According to MACE-MPA-0 (machine-learned potential), PrMnCo (Ima2) (+2.4% biaxial strain in the (001) plane) (remark: doubtful: it relaxed to a cell whose proportions differ from the given one's by over 8%) has a strain energy of 5.243 meV atom⁻¹ and an avg. in-plane stress (+ = tension) of 1.935 GPa.

According to WC, a two-dimensional structure of nickel dioxide (NiO2) (biaxial strain ε_∥ = +3%) has a strain energy of 22.48 meV atom⁻¹ and a mean in-plane 2D stress (positive = tensile) of 5.000 N/m.

At the CHGNet 0.3.0 (machine-learned potential) level, ordered Ga0.5Al0.5N (P3m1, #156) (+3% strain applied along the [0001] axis) shows a strain energy of 7.280 meV atom⁻¹ and a uniaxial stress σ (positive in tension) of 7.185 GPa.

At the PBEsol+D3(BJ) level, 1T-tin diselenide (+2% (0001) biaxial strain) shows a strain energy of 6.139 meV atom⁻¹ and an avg. in-plane stress (+ = tension) of 1.743 GPa.

At the MACE-MPA-0 (machine-learned potential) level, C15 LaNi2 (Fd-3m) (+1.5% biaxial strain in the (111) plane) shows a strain energy of 3.165 meV atom⁻¹ and an avg. in-plane stress (+ = tension) of 1.981 GPa.

According to PET-OMAD-S (machine-learned potential), dinickel germanide (Ni2Ge) (P63/mmc, #194) (+3% strain applied along the [0001] axis) has a strain energy of 6.753 meV atom⁻¹ and a uniaxial stress σ (positive in tension) of 6.053 GPa.

At the rigid-ion Morse (force field) level, MgZn5O6 (P31m) (-1.5% biaxial strain in the (0001) plane) shows a strain energy of 3.111 meV atom⁻¹ and an avg. in-plane stress (+ = tension) of -2.910 GPa.

According to GGA-PBEsol, Li2Cu2NCl (Immm, #71) (+1.5% biaxial strain parallel to (010), zero out-of-plane strain) has a strain energy of 1.565 meV atom⁻¹ and an avg. in-plane stress (+ = tension) of 1.007 GPa.

At the MACE-MPA-0 (machine-learned potential) level, LaIr3Ge2 (P6/mmm) (+3% uniaxial strain along [1-100], other dimensions held) shows a strain energy of 14.22 meV atom⁻¹ and a uniaxial stress σ (positive in tension) of 8.075 GPa.

According to PET-OMat-S (machine-learned potential), post-perovskite calcium iridate (+1% biaxial strain parallel to (001), zero out-of-plane strain) has a strain energy of 2.817 meV atom⁻¹ and an avg. in-plane stress (+ = tension) of 3.765 GPa.

According to rev-vdW-DF2, a two-dimensional structure of WMo2S6 (biaxial strain ε_∥ = +2.4%) has a strain energy of 17.83 meV atom⁻¹ and a mean in-plane 2D stress (positive = tensile) of 3.908 N/m.

At the rev-vdW-DF2 level, orthorhombic germanium monosulfide (Pnma, #62) (+3% (100) biaxial strain) shows a strain energy of 10.37 meV atom⁻¹ and an avg. in-plane stress (+ = tension) of 2.474 GPa.